Calculated properties

In<sub>4</sub>Bi<sub>2</sub>SeTe<sub>8</sub> [Cm, No. 8] by r²SCAN+rVV10 (remark: doubtful: the gap is so narrow that the bands may be inverted) -> orientationally averaged effective hole mass (harmonic average) 0.696 m_e
NbScPb<sub>2</sub>O<sub>6</sub> [P4/mmm, No. 123] by PBE (remark: doubtful) -> orientationally averaged effective hole mass (harmonic average) 0.466 m_e
BaPSe<sub>3</sub> [P2<sub>1</sub>/c, No. 14], +1.6% uniaxial strain along [001], other dimensions held by PBE -> orientationally averaged effective hole mass (harmonic average) 1.175 m_e, strain energy per atom 0.990 meV per atom, uniaxial stress σ (positive in tension) 0.681 GPa
ordered Cd<sub>0.25</sub>Zn<sub>0.75</sub>S<sub>0.5</sub>Te<sub>0.5</sub> [Cmm2, No. 35], +1.5% uniaxial strain along [001] by PBEsol -> orientationally averaged effective hole mass (harmonic average) 0.210 m_e, strain energy per atom 0.621 meV per atom, uniaxial stress σ (positive in tension) 0.674 GPa
Bi<sub>4</sub>PbSnTe<sub>8</sub>, freestanding sheet by r2SCAN (remark: doubtful: the gap is so narrow that the bands may be inverted) -> orientationally averaged effective hole mass (harmonic average) 0.447 m_e
CdCs<sub>3</sub>Br<sub>5</sub> [I4/mcm, No. 140], on the lattice of Cs3ZnBr5 by r2SCAN (remark: doubtful) -> orientationally averaged effective hole mass (harmonic average) 2.341 m_e
HfIn<sub>2</sub>MgO<sub>6</sub> [P-3m1, No. 164], +0.75% uniaxial strain along [11-20] by optB88-vdW (remark: doubtful) -> orientationally averaged effective hole mass (harmonic average) 1.630 m_e
HfAl<sub>2</sub>BaO<sub>6</sub> [R32, No. 155] by PBE -> orientationally averaged effective hole mass (harmonic average) 1.075 m_e
MgGeO<sub>2</sub> [Cmc2<sub>1</sub>, No. 36], +1.5% uniaxial strain along [010] by LDA -> orientationally averaged effective hole mass (harmonic average) 0.995 m_e
ordered Sn<sub>0.5</sub>Ge<sub>0.25</sub>Si<sub>0.25</sub>O<sub>2</sub> [Imm2, No. 44], -3.6% biaxial strain in the (001) plane, other dimensions held by PBE -> orientationally averaged effective hole mass (harmonic average) 1.316 m_e, mean in-plane normal stress in the tension-positive convention -16.82 GPa
LuLaO<sub>3</sub> [R-3c, No. 167] by LDA -> orientationally averaged effective hole mass (harmonic average) 0.915 m_e
cubic Hf<sub>3</sub>N<sub>4</sub> [I-43d, No. 220] by PBE -> orientationally averaged effective hole mass (harmonic average) 0.508 m_e